formula; space group; case; theory; remark; result
[Sn(NO₃)(H₂O)₃]⁺(aq); -; "seesaw, singlet, ligand bound by 1 O; ligand, in any protonation state: nitrate"; B3LYP-D4/C-PCM with 12 explicit outer waters; -; "average Sn–O bond distance to the ligand 2.360 angstrom; average tin–water bond length 2.380 angstrom; total number of HBs donated to the outer solvating waters 6; nHB accepted from outer-shell waters 3"
wurtzite GaN; P63mc; vacancy of Ga, net spin 3 μB at charge 0 and 2 μB at charge -1; DFT-HSE06; "the spin is unsure; such values missed their lab check"; "Franck–Condon energy EFC in final charge state 0, from the ground-state geometry of initial charge state -1 0.47 eV; Huang–Rhys factor S for relaxation in charge state 0 from the geometry of charge state -1 14; accepting-mode phonon energy ħΩ for charge state 0, along the 0/-1 configuration coordinate 27 meV; Franck–Condon energy EFC in final charge state -1, from the ground-state geometry of initial charge state 0 0.56 eV; Huang–Rhys factor S for relaxation in charge state -1 from the geometry of charge state 0 13; accepting-mode phonon energy ħΩ for charge state -1, along the 0/-1 configuration coordinate 37 meV"
gas-phase reaction ZnH(NHtBu) → Zn + tBuNH2; -; -; PBE0-D3(BJ); -; "imaginary frequency of the transition state (absolute value) 1068 cm-1; r‡(Zn···H), breaking 1.634 angstrom; r‡(Zn···N), breaking 1.998 angstrom; transition-state N-H bond length (bond being formed) 1.806 angstrom"
a single Ru adatom on monolayer 1T-HfS2; -; -; transition-state theory on PBEsol with r2SCAN+rVV10's prefactor; "the same calculation in r2SCAN+rVV10 missed its lab check on barriers; assumes that the spin changes freely along the path"; "adatom hop rate per path along the easy diffusion direction at 25 °C 1.6e-06 s⁻¹; adatom hop rate per path along the easy diffusion direction at 100 °C 0.0082 s⁻¹; adatom hop rate per path along the easy diffusion direction at 250 °C 140 s⁻¹; adatom hop rate per path along the easy diffusion direction at 400 °C 30000 s⁻¹"
gaseous Al(SiH3)3; -; -; PBE0-D3(BJ); -; "r(Al-Si) between the central atom and the ligand 2.457 angstrom; central Al atomic charge from intrinsic atomic orbitals 0.34 e; atoms-in-molecules (AIM) charge of the central Al atom 1.88 e"
silicon (space group Fd-3m) substitutionally doped with gallium to 7.7×10²⁰ atoms/cm³ (1.56 atomic percent); -; periodic charge-neutral doping, pristine r2SCAN lattice constants, SOC not included; DFT-r2SCAN; not checked against measurements; "band velocity at EF normalised to the undoped value after correction for band folding by the dopant array 1; spectral weight retained by the unfolded band at EF 89 %; projection of the band onto Ga atoms at the Fermi surface 6.6 %; fraction of the band on the replaced host atom prior to doping, at the Fermi surface 1.6 %"
diamond-cubic germanium; #227; substitutional technetium impurity, at the measured lattice, charge -1, atom: Ge with 1 Tc at 2.38 Å and 3 Ge at 2.46 Å, 2.4 Å from the defect; DFT-r2SCAN; -; "net Bader charge on Ge in the ground state 0.01 e; shift in the QTAIM atomic charge of Ge from its value in the defect-free crystal 0.01 e"
GaN:Y (4.17 cat%), layered hexagonal structure with the layers fixed flat; -; unstressed, disorder represented by a single Ga₄₆Y₂N₄₈ quasirandom cell; DFT-PBEsol; not checked against measurements; energy difference from the wurtzite phase, E − E_wurtzite 431.1 meV per formula unit
bare tungsten(110); -; "tricarbonyl(cycloheptatriene)molybdenum adsorbed on a full inhibitor layer of bis(dimethylamino)dimethylsilane (bound by SiMe2(NMe2)2 → SiC4H12N* + C2H6N*; 1.3 per nm²), less one molecule per cell,, cell footprint 1.48 nm²"; r2SCAN+rVV10; "not checked against measurements; the adsorbed molecule has taken so much charge that it has all but reacted"; molecular E_ads, negative for exothermic adsorption -5.35 eV
magnesia; #225; nickel-for-magnesium substitution, charge state 0, 2 unpaired spins; DFT-HSE06; -; Ni self-force constant (same in all directions) 12.9 eV/Å²
tetragonal (P42/nmc) Hf0.5Zr0.5O2 with Ce on 6.25% of the cation sites; -; clamped to the polar phase's (001) plane at 0% biaxial strain, in its own lowest orientation, one quasi-random Hf15Zr15Ce2O64 cell; r2SCAN+rVV10; -; "effective CN of Ce 7.5; mean interatomic distance from Ce to its bonded neighbors 2.292 angstrom; effective CN of Hf 6.3; mean interatomic distance from Hf to its bonded neighbors 2.134 angstrom; effective CN of Zr 6.5; mean interatomic distance from Zr to its bonded neighbors 2.150 angstrom"
rhodium aluminide; #221; O at a vacancy trap on the Al sublattice, O with 4 Al and 1 Rh neighbors, one Rh leaving its site to form the antisite Rh_Al; PBEsol on rescaled r2SCAN geometries; not checked against measurements; "ZPE-uncorrected E_bind(O_i–vacancy) with attraction taken as positive 0.56 eV; Eb(O–vacancy) for interstitial O (positive = bound, incl. r²SCAN ZPE) 0.57 eV"